Calculated properties

zinc-blende BN, Si–vacancy complex (Si_B–Vac_N), charge 0, spin 1, about C3v symmetry, nucleus: B with 3 N at 1.54 to 1.56 Å and 1 Si at 2.18 Å, 2.18 Å from the atom with the most spin, mean of 3 alike by HSE06 hybrid DFT (remark: in a test radical the isotropic part was over 25% off the all-electron value) -> ¹¹B Fermi contact term A_iso 81.7 MHz, ¹¹B anisotropic hyperfine constant b (A∥ = a + 2b) 13.4 MHz